First-principles data

We ran DFT-HSE06 on Cr2Sn in I4/mmm (remark: without LO-TO splitting) and found that its top zone-centre optical mode is 387 cm-1.
When Nb2Ga in I4/mmm is calculated with DFT (LDA), the mean atomic volume is 16 Å^3/atom.
When K2InLiTeSe in I212121 (same cell size and shape as K2NaLiTeSe) is calculated with DFT-r2SCAN, the average nearest-neighbour interatomic distance is 3.018 Å and the ⟨d_NN⟩ (In site, 4-fold coordination) is 3.012 Å.
We ran DFT-PBEsol on CaAuSi2 in P63/mmc and found that its E_f is -0.3 eV per atom.
We ran AM05 on TiNbWCu in Pmmm and found that its mean atomic volume is 15 Å^3/atom.
When ZrV2O4 in Imma (same cell size and shape as TiV2O4) is calculated with DFT-PBEsol, the maximum local spin moment is 1.837 μB.
We ran PBEsol+SOC on Co4MnFe3 in Im-3m (remark: doubtful: it includes the strain energy of another functional's geometry) and found that its ΔE_mix vs. Pm-3m CoFe and Pm-3m CoMn is -10.23 meV per atom.
When Au2CrInO4 in C2/m is calculated with r2SCAN0 (remark: not the ground state), the total magnetic moment per atom is 0.0 μ_B/atom.
When TiMoSSe3 in P3m1 (+0.8% biaxial strain in the (0001) plane) is calculated with rVV10, the mean atomic volume is 22 Å^3/atom.
When LaAlSeS in Pm is calculated with DFT-HSE06, the shortest center-to-vertex distance in the La coordination polyhedron is 3.046 Å and the maximum first-shell bond length around lanthanum is 3.197 Å.
When Zr2AgIn in Pmm2 is calculated with LDA+SOC, the electronic density of states near the Fermi level (within about 0.2 eV) is 0.848 states/eV per atom and the ⟨v_F⟩ is 2.714 10⁵ m/s.
We ran PET-OMat-S (machine-learned potential) on CsErS2 in R-3m (biaxially strained by +2.4% in the (0001) plane, cell otherwise fixed) and found that its energy difference ΔE with respect to the unstrained lattice is 10.06 meV per atom and its half-trace of the in-plane stress tensor (compression negative) is 2.224 GPa.